## Cl1 Cs1 Mn2 O7 V2 (Pma2)
r2SCAN+U shifted to the HSE06 gap results
refractive index n along [100] at λ = 589 nm: 1.99
refractive index along the b axis at 589 nm: 2.05
nc(589 nm): 2.06

## Rh1 Sn1 Te1 (P2_1/c)
r²SCAN results
E_form: -0.53 eV atom⁻¹

## Ga4 Ge2 Y3 (P-62m)
r²SCAN results
ħω_p: 2.90 eV
Fermi velocity vF (rms): 4.25 ×10⁵ m/s
product of electrical resistivity ρ and carrier mean free path λ: 25.7 ×10⁻¹⁶ Ω m²
minimum unscreened plasma frequency: 2.33 eV
maximum plasma frequency: 3.15 eV
product of bulk resistivity and mean free path (ρ0λ) along the optimal axis: 22.0 ×10⁻¹⁶ Ω m²

## O10 Pu3 U2 (C2/m)
r2SCAN+U results
net magnetic moment μ: 1.07 Bohr magnetons per atom

## ordered Ba0.5Ca0.5P2O6 (P2_1/c)
r²SCAN results
calculated min. direct gap: 6.43 eV

## Ag2 Pd1 Pt1 (R3m)
r²SCAN results
main component Vzz of the EFG tensor at Pd: -1.29 ×10²¹ V/m²
quadrupole asymmetry parameter for palladium: 0.00
magnitude of the Pd quadrupole coupling constant: 20.5 MHz
highest zero-field quadrupole resonance frequency of the Pd nuclei: 6.16 MHz

## Be2 O7 Rb2 Si2 (Pnn2)
r2SCAN + SOC results
valence-band spin-splitting energy: 0.00 meV
SOC-induced conduction-band spin splitting: 0.00 meV

## Y3NiAg (C2/m)
r²SCAN results
Ni–Ni nearest-neighbor distance: 2.50 Å
first-neighbor distance r(Y–Ni): 2.68 Å
Ag–Ag nearest-neighbor distance: 2.77 Å